Simulation summary

Task: estimate the PBEsol result for a neutral O interstitial in BaMg3La2 (P4/mmm) (24-atom cell, from the pure elements).
Answer: formation energy -5.07 eV

Task: estimate the SCAN+rVV10 result for ZrHf2S4Te2 (C2/m) (remark: doubtful: the gap is so narrow that the bands may be crossed or inverted).
Answer: calculated band gap 0.11 eV